DFT results

amorphous InGaZnO4, O atom (bonded to 2 In, 1 Ga and 1 Zn; 3.85 Å from the defect) at interstitial H (charge +1; as a hydroxyl; nearest metals Zn at 2.3 Å, Zn at 2.4 Å, Zn at 2.5 Å, In at 2.5 Å and In at 2.7 Å) by DFT-r2SCAN (remark: not checked against measurements; a learned potential made the glass; without the cell's charged background, about 0.2 eV higher per unit of positive charge; with the core hole its sign may differ) -> initial-state chemical shift of the O 1s binding energy from its mean in the defect-free film -0.04 eV, initial-state chemical shift of the O 1s XPS binding energy from the same atom's defect-free value 0.05 eV